Computed values

compound; system; theory; remark; isotropic ³¹P hyperfine coupling constant [MHz]; ³¹P anisotropic hyperfine coupling constant b (A∥ = a + 2b) [MHz]
indium monophosphide; V_P–Mg_In complex, charge +1, spin 1/2, about C3v symmetry, nucleus: P with 4 In at 2.52 to 2.59 Å, 2.52 Å from the atom with the most spin, mean of 6 alike; HSE06; "this charge is never the stable one; the isotropic part lacks core polarization"; 12.2; 5.19
gallium monophosphide; Cu_Ga center, charge -1, spin 1/2, about C1 symmetry, nucleus: P with 4 Ga at 2.36 to 2.39 Å, 5.93 Å from the atom with the most spin; r2SCAN on HSE06 geometries; the isotropic part lacks core polarization; 35.7; 13.2